bare TiN(100) slab, dicarbonyl(methylcyclopentadienyl)(nitrosyl)molybdenum adsorbed on a full inhibitor layer of bis(dimethylamino)dimethylsilane (bound by SiMe2(NMe2)2 → SiC4H12N* + C2H6N*; 1.1 per nm²), in-plane cell area 1.78 nm² by transition-state theory on r²SCAN+rVV10 (remark: not checked against measurements; it binds more strongly between the inhibitors; with estimated vibrations) -> lg(k_des/s⁻¹), molecular desorption, T = 150 °C 2.4
clean Cu(111) surface, (2,4-dimethylpentadienyl)(ethylcyclopentadienyl)ruthenium adsorbed on a full inhibitor layer of butanethiol (bound by BuSH → C4H9S* + ½ H2; 6.1 per nm²), less one molecule per cell,, in-plane cell area 1.48 nm² by transition-state theory on optB88-vdW//r²SCAN+rVV10 (remark: not checked against measurements; with estimated vibrations) -> lg(k_des/s⁻¹), molecular desorption, T = 150 °C 10.2, lg(k_des/s⁻¹), molecular desorption, T = 250 °C 11.9, lg(k_des/s⁻¹), molecular desorption, T = 350 °C 13.0